Task: estimate the DFT-r2SCAN result for orthorhombic Ga4InPAs4 (space group Imm2).
Answer: a-axis lattice constant 4.033 Å, b 4.033 Å, length of lattice vector c 28.64 Å, ρ_calc 5.164 g/cm³, average nearest-neighbour interatomic distance 2.454 Å and minimum atomic pair distance r_min 2.404 Å

Task: estimate the DFT-r2SCAN result for a neutral missing Zr atom in trigonal AlRuZr (space group P31m) (27-atom supercell, referenced to the pure elements).
Answer: ΔEf 3.82 eV

Task: estimate the DFT-PBEsol result for W substituting for Ta in Na2LiTaS4 (space group P-42m) (1 in 4).
Answer: total spin moment per cell 1.002 Bohr magnetons and highest spin magnetic moment among all atomic sites 0.592 Bohr magnetons

Task: estimate the DFT-r2SCAN result for a neutral Ba-on-Sr antisite in tetragonal Ca4Sr4Ba (space group I4/mmm) (periodic cell with 27 atoms).
Answer: N(E) within ~0.4 eV of EF 1.226 states/eV per atom

Task: estimate the DFT-HSE06 result for monoclinic Ni5Pd2Fe2 (space group C2/m).
Answer: formation energy -0.22 eV/atom

Q: What does HISS give for Ga substituting for Ge in tetragonal PtIrBa2Ge (space group P4/nmm) (12.5% Ga-doped)?
A: The N(E) within ~0.4 eV of EF is 0.295 states/eV per atom.

Task: estimate the DFT-HSE06 result for the (100) surface of Au2In (space group Cmc21) (8.8 Å film) (remark: doubtful: it includes the strain energy of another functional's geometry).
Answer: γ_surf 0.62 J/m^2

Task: estimate the HISS result for a (110)-oriented surface of tetragonal Al4Cu5 (space group I4/mmm) (film thickness 22.2 Å).
Answer: electron work function 4.52 eV